First-principles data

fluorinated m-ZrO2(-111) with 18.0 F/nm², ligand transfer F* + SOCl2 → Cl* + SOFCl, which hands Cl to a top Zr atom (originally bonded to 5 F and 3 O), surface area of 1.33 nm² per cell; HSE06-D3(BJ)//r2SCAN+rVV10 (remark: r2SCAN+rVV10 missed its lab check on barriers; a lower path may exist; other bonds change too; the barrier may be largely the molecule's release from another site; the ligand ends on another atom; the products lie above the transition state; the saddle covers only part of the step; the saddle may be that of another motion; the starting site has a lower form; the surface is metastable, as it has a lower form); overall barrier height with desorption, max(E_j − E_i) for state j after state i: 1.07 eV